Calculated properties

Crystal  Symmetry  Case  Method  Average outward displacement of the defect's nearest neighbors [Å]  Largest displacement of a host atom [Å]
tetragonal LaMn2Si2  I4/mmm  neutral point defect Si(Mn), 25-atom cell  DFT-PBE  0.107  0.113